Computed values

| Crystal | Symmetry | Method | Formation energy per atom [eV atom⁻¹] |
|---|---|---|---|
| sodium cadmium tin sulfide (Na2CdSnS4) | I-4, no. 82 | DFT-PBEsol | -0.79 |